With r²SCAN, we obtain for orthorhombic Sr2Cu3S3O2 [No. 44] a mean distance from S to its 2 nearest neighbours of 2.349 Å. Calculations on monoclinic ordered KAlSe0.5S0.5Te [No. 5] with HSE yield a mean distance from S to its 2 nearest neighbours of 2.262 Å and a mean distance from Se to its 2 nearest neighbours of 2.408 Å. Calculations on orthorhombic ordered In0.5Ga0.5Se0.25S0.75 [No. 42] with r²SCAN yield a mean distance from S to its 2 nearest neighbours of 2.300 Å. With r²SCAN, we obtain for monoclinic ordered In0.5Al0.5Se0.5S0.5 [No. 8] a mean distance from S to its 2 nearest neighbours of 2.247 Å and a mean distance from Se to its 2 nearest neighbours of 2.382 Å.